NbTi3N4 (space group Cmmm)
functional: MACE-MPA-0 (machine-learned potential)
lowest zone-centre optic mode frequency (negative when imaginary): 108.4 cm^-1